Simulation summary

Q: What does r2SCAN+rVV10 give for CaSc2Te4 [Imma]?
A: The formation energy is -1.55 eV per atom.

Q: What does r²SCAN give for Hf3SnV8 [#156]?
A: The largest spin moment within a sphere is 1.45 μB.